Computed values

With PET-OMat-S (machine-learned potential), we obtain for NaAu (Pm-3m) an enthalpy of mixing ΔH<sub>mix</sub> with respect to pure Im-3m gold and Im-3m sodium of -265.8 meV/atom.